Formula; Symmetry; Case; Theory; Remark; Maximum zone-center phonon frequency (no LO-TO splitting) [1/cm]
EuAgTeF; No. 129; -; r²SCAN; without LO-TO splitting; 257
C7H3F2N; P21/m; at 2 GPa; PET-OMAD-S+D3(BJ) (machine-learned potential); without LO-TO splitting; 3159
Ca2PtAu; No. 38; +1.2% uniaxial strain along [100]; GGA-PBEsol; without LO-TO splitting; 209
CoPt; No. 164; -; EAM (force field); without LO-TO splitting; 298
PbGe3; No. 156; -; PET-OMAD-S (machine-learned potential); without LO-TO splitting; 278
Ru3RhPt2; No. 156; -; MACE-MPA-0 (machine-learned potential); without LO-TO splitting; 228
Zr8Ir5RhMn2; No. 8; -; PET-OMat-S (machine-learned potential); without LO-TO splitting; 224
Hf3TiFe8; R3m; -; PET-OMat-S (machine-learned potential); without LO-TO splitting; 355